According to HSE06, Al4B6O15 [R3] has an atomic volume of 9.8 Å³/atom.

According to PBEsol, Ti3Ta2C4 [C2/m] has an atomic volume of 11.4 Å³/atom.